Calculated properties

Task: estimate the RPBE//r2SCAN+rVV10 result for the reaction 1/2 I2(g) → I(surface) on pristine CoSi₂(111) slab with Si-Co-Si trilayer termination after I adsorption at 8.2 per nm² (1.10 nm² cell) (remark: not checked against measurements).
Answer: mean reaction energy (from zero up to this coverage) -0.56 eV and mean reaction energy (from 3.6 per nm² up to this coverage) -0.23 eV

Q: What does HSE06-D3(BJ)//r2SCAN+rVV10 give for the etch step (*Si)2(*SiCl)SiCl + Cl(g) → (*Si)(*SiCl)SiCl2 + *Si• (Cl• breaking the Si-Si back bond; biaxially strained by +2%) on Si(100)-(2×1) slab fully Cl-capped at the dimers, one Cl per dimer atom (1.23 nm² cell) (remark: this method missed its lab check on barriers; a barrierless path may exist; semilocal DFT tends to lower or remove radicals' barriers; the saddle may be that of another motion; without the halogen atom's spin-orbit coupling)?
A: The transition-state energy (relative to the separated reactants) is -0.19 eV.

Task: estimate the r2SCAN+rVV10 result for a wurtzite-type Al₀.₆₇Sc₀.₃₃N(0001) capacitor with Ti-terminated TiN(111) electrodes at zero bias (8 cation planes thick, ordered alloy with zigzag chains of the rarer cation, rock-salt TiN strained to fit the film, single domain, with In in place of all the outermost cations at its top interface, polarized away from the top interface) (remark: not checked against measurements; the electrode is strained by up to 5.6%; an interface reacted).
Answer: out-of-plane polarization in the film's middle as a share of the bulk's 98 %

Q: What does harmonic transition-state theory on r2SCAN+rVV10//rev-vdW-DF2 give for WOCl₄(a) → WCl₄(a) + O(a) on Si-terminated t-WSi₂(112) predosed to a coverage of 6.4 Cl atoms/nm² (1.24 nm² cell) (remark: the same calculation in rev-vdW-DF2 missed its lab check on clean surfaces' barriers; the surface itself rearranges; the layer has a lower arrangement that the search missed; the saddle has no imaginary mode on a rigid slab; the layer rearranges into a higher form than its reference, and a lower one may exist; may include a further rebuilding of the surface; DFT didn't follow the whole path; the saddle is mainly another motion than the bond's breaking; may be too fast, as any rise to the separated fragments isn't counted)?
A: The log10 of the forward rate constant in s⁻¹ (200 °C) is -2.6, the log10 of the forward rate constant in s⁻¹ (300 °C) is -0.2 and the log10 of the forward rate constant in s⁻¹ (400 °C) is 1.5.

Q: What does HSE06 on r2SCAN+rVV10 geometries give for zb-ZnS:Mg with Mg on 8.33% of cation sites (stress-free, one quasi-random Zn44Mg4S48 cell) (remark: not checked against measurements)?
A: The energy relative to the wurtzite phase is -1.7 meV per formula unit.

Q: What does r2SCAN with HSE06 band edges give for a bismuth dopant on a phosphorus site in ordered In₀.₅Al₀.₅P in P4̄m2 (in the growth that favours it most, with chemical potentials relative to the elements of 0 eV for Bi and -0.58 eV for P) (remark: not converged with the cell's size; not checked against measurements)?
A: The formation energy with Fermi level at valence band top (charge +1) is 0.87 eV.

Task: estimate the DFT (PBEsol) result for polar orthorhombic (Pca21) ZrO2 with Al on 6.25% of the cation sites and Ta on 6.25% of the cation sites ((001) film at 0% biaxial strain, one quasi-random Zr28Al2Ta2O64 cell, lowest unconstrained path found for polarization reversal in 32 formula units) (remark: not checked against measurements).
Answer: switching barrier 22.5 meV per formula unit

Q: What does HSE06 (partly with r2SCAN force constants) + T-matrix and Boltzmann transport give for a tantalum dopant on a gallium site in zinc-blende gallium(III) arsenide (charge +2, no free-carrier scattering, 1e20 defects/cm³, 300 K, relaxation-time approximation) (remark: the same calculation in r2SCAN missed its lab check on dopants that give free carriers; the defect's scattering is probably a little low; from a small supercell, whose images affect the defect strongly)?
A: The phonon frequency (below which 50% of the heat is carried) is 1.3 THz and the phonon mean free path (below which 50% of the heat is carried) is 230 nm.

Task: estimate the ωB97M-V/C-PCM//B3LYP-D4 result for H₂SO₅-mediated oxidation of the SiGe model compound SiH₂(GeH₃)–H at the Si–H bond in water (3 further explicit waters, etchant at 1 mol/L, its parts already together, one-step oxidation) (remark: this method missed its lab check).
Answer: Gibbs energy of the reactant complex relative to the separated reactants (25 °C) 38.0 kJ/mol and Gibbs energy of the product complex relative to the separated reactants (25 °C) -394.4 kJ/mol

Q: What does hybrid DFT (HSE06) give for an iridium dopant on a tin site in tetragonal rutile stannic oxide (charge +2, spin 1/2, about D2h symmetry, nucleus: Sn with 6 O at 2.05 to 2.12 Å, 3.22 Å from the atom with the most spin, mean of 2 alike) (remark: the isotropic part lacks core polarization)?
A: The principal ¹¹⁹Sn hyperfine value (smallest in size) is 90.4 MHz, the principal ¹¹⁹Sn hyperfine value (middle in size) is 93.5 MHz and the principal ¹¹⁹Sn hyperfine value (largest in size) is 93.9 MHz.

Q: What does DFT (r2SCAN) give for an O atom (bonded to 1 In and 3 Zn; 3.90 Å from the defect) at interstitial H (charge +1; as a hydroxyl; nearest metals In at 2.5 Å, In at 2.5 Å, In at 2.6 Å, In at 2.7 Å and In at 3.5 Å) in amorphous In-Zn oxide (In:Zn = 1:2) (remark: such values missed their lab check; a learned potential made the glass; includes a lasting rearrangement of the glass)?
A: The quadrupole coupling C_Q of ¹⁷O is 2.40 MHz and the field-gradient asymmetry η is 0.75.

Task: estimate the DFT (r2SCAN) result for an O vacancy with added F near the Al₂O₃/Ga-terminated GaAs(001) interface (0.1 Å into the amorphous Al2O3 from interface 1, the upper cation-terminated (001) face of GaAs against Al2O3) (remark: one site in one model; includes a wider rearrangement of the stack; a lower structure may be missing; not checked against measurements).
Answer: binding energy (positive if bound) relative to interstitial F 5.5 Å into the amorphous Al2O3 (Fermi level at the VBM of GaAs) 0.85 eV, binding energy (positive if bound) relative to interstitial F 5.5 Å into the amorphous Al2O3 (Fermi level at mid-gap of GaAs) 0.85 eV and binding energy (positive if bound) relative to interstitial F 5.5 Å into the amorphous Al2O3 (Fermi level at the CBM of GaAs) 0.85 eV

Q: What does r2SCAN+rVV10 give for layered hexagonal phase of AlN with an yttrium cation fraction of 33.3%, constrained to stay flat (clamped to the wurtzite phase's (0001) plane at +3% biaxial strain, one quasi-random Al32Y16N48 cell) (remark: not checked against measurements)?
A: The energy relative to the wurtzite film is 193.5 meV per formula unit.

Q: What does rev-vdW-DF2 on r2SCAN+rVV10 geometries give for the reaction Se-Se + HCl → Se-Cl + H-Se of one molecule with one Se-Se bond in GeSe₂ (amorphous) (at the bond with the lowest transition state found) (remark: barely checked against measurements; a learned potential made the glass; probably about 0.2 eV too low, to judge by coupled cluster on molecules; the attacked bond doesn't fully break)?
A: The activation barrier (from the molecule's lowest state beside the bond) is 1.29 eV.

Q: What does PBEsol on rescaled r2SCAN geometries give for an added fluorine atom in amorphous W₂N (in one cell, at the most stable site, with nearby atoms W 2.14, W 2.19, W 2.46, W 2.70 Å away, without zero-point energy) (remark: not checked against measurements; a cell of the glass isn't fully settled; a most stable site has a host atom moved to another place, and a lower one may have been missed; a learned potential made the glass)?
A: The solution energy at the most stable site (per atom, from F2 gas) is -3.11 eV.

Q: What does PBEsol + non-self-consistent spin-orbit coupling on rescaled r2SCAN geometries give for a free-standing 1.13 nm thick (112) film of NbAs in I41md (10 atomic layers, unlike faces with the top one Nb-terminated, with 3.2 H atoms/nm² adsorbed in an ordered layer on the top face) (remark: functionals differ widely on its moments)?
A: The density of states at the Fermi level (per atom of the conductor) is 0.629 states/(eV atom).

Q: What does rev-vdW-DF2 give for C2 on the Al/Cu-terminated η2-CuAl(001) surface, with a the longest and b the shortest cell axis (remark: this method missed its lab check)?
A: The formation energy (against CH4(g) and H2(g)) is 4.08 eV.

Task: estimate the r2SCAN+rVV10 result for the band of the Si-O stretch of OH bonded to Si (mixed with the bend of OH bonded to Si; the lower in wavenumber of 2 such; one mode per cell) at the reacting site after the step O-HfCl3* + H2O → O-HfCl2(OH)* + HCl (earlier: HfCl4 binds at O-H and loses Cl as HCl) on OH-terminated α-cristobalite SiO₂(101) with 4.9 single Si-OH groups per nm² (1.6 nm² cell) (remark: the product may have lower forms).
Answer: mean length of the stretching bonds 1.614 Å, Cartesian force constant between the bond's two atoms (along the bond) 28.0 eV/Å² and share of the named motion in the band 41 %

Q: What does r2SCAN with half a core hole give for an O atom (neighbours In at 2.11 Å (which has 5 O), In at 2.12 Å (6 O), In at 2.29 Å (5 O), In at 2.57 Å (6 O); 2.57 Å from the defect) at an O vacancy (charge 0; the missing O was bonded to 3 In; nearest metals In at 1.6 Å, In at 1.9 Å, In at 2.3 Å, In at 3.3 Å and In at 3.5 Å) in amorphous In-Ga mixed oxide with a molar In-to-Ga ratio of 2:1 (1 eV broadening, energy scale calibrated to ZnO's measured peak) (remark: such values missed their lab check; a learned potential made the glass)?
A: The onset of the O K-edge absorption (where the cross-section reaches 0.25 Mb) is 530.86 eV, the centroid of the O K-edge absorption (over 528 to 548 eV) is 537.61 eV, the peak energy of the O K-edge absorption (1st of 4 peaks) is 533.0 eV, the peak energy of the O K-edge absorption (2nd of 4 peaks) is 536.4 eV, the peak energy of the O K-edge absorption (3rd of 4 peaks) is 539.9 eV and the peak energy of the O K-edge absorption (4th of 4 peaks) is 545.6 eV.

Task: estimate the rev-vdW-DF2 result for NO adsorbed on the Al-terminated NiAl(100) surface (remark: this method missed its lab check on binding energies).
Answer: harmonic free energy of adsorption at 10 Pa (200 °C) -2.73 eV, harmonic free energy of adsorption at 10 Pa (300 °C) -2.47 eV and harmonic free energy of adsorption at 10 Pa (400 °C) -2.21 eV

Task: estimate the DFT (r2SCAN) result for Zn_i in amorphous W₄N (relaxed from the largest voids, mean over sites) (remark: a learned potential made the glass).
Answer: Bader charge of Zn (at rest) -0.06 e, Bader volume of Zn (at rest) 11.8 Å³, magnetic moment of Zn (at rest) 0 μB and distance from Zn to its nearest atom (at rest) 2.16 Å

Task: estimate the hybrid DFT (HSE06) result for an O atom (bonded to 1 Si at 1.53 Å; 0.0 Å from the defect's centre; 5.4 Å into the amorphous SiO2 from the interface) at an O dangling bond (backed by one Si) (charge -1; 5.4 Å into the amorphous SiO2 from the interface) in a stack of SiO2 on Si(001) under 1.5% biaxial compression (remark: one small model of the interface).
Answer: intrinsic-atomic-orbital (IAO) charge of O (ground state) -1.06 e

Task: estimate the transition-state theory on r2SCAN+rVV10 result for a single Zn adatom on Nb(110) (remark: this method missed its lab check on barriers).
Answer: rate per path of hopping in the easiest direction (25 °C) 5.4e+09 s⁻¹, rate per path of hopping in the easiest direction (100 °C) 1.6e+10 s⁻¹ and rate per path of hopping in the easiest direction (250 °C) 5.8e+10 s⁻¹

Task: estimate the DD-r2SCAN result for a nitrogen dopant on an oxygen site in zircon-type ZrSiO₄ (net spin 1 μB at charge 0 and 0 μB at charge -1).
Answer: transition level above valence band (0/-1) 3.27 eV and transition level below conduction band (0/-1) 4.41 eV